Simulation summary

formula; space group; method; remark; result
Cu7K5P4; P-3m1; r2SCAN meta-GGA; -; volume 23.8 Å3/atom
half-Heusler BiLuPt; -; HSE06 hybrid DFT; -; calculated VBM–CBM gap 0.00 eV
AsCl5; R3m; HSE06, on the structure from r2SCAN+D4; -; high-frequency dielectric constant (HSE06) 4.48
Ni3HgPbS2; R-3m; r2SCAN meta-GGA; -; volume 17.4 Å3/atom
CK4O5; P21; GGA-PBEsol; -; E_f -1.50 eV/atom
Na2FeTiO4; P2/m; r2SCAN meta-GGA; the magnetic order is undecided; "largest local moment 3.55 μ_B; magnetization 0.00 T; energy of the lowest non-ferromagnetic order relative to the ferromagnetic state 0.0 meV per magnetic atom"
Cl6NbTi2; P-31m; r2SCAN+U+rVV10; -; volume 22.6 Å3/atom
Gd2H4Te; R-3m; r2SCAN meta-GGA; -; magnetic moment per atom 0.00 μB per atom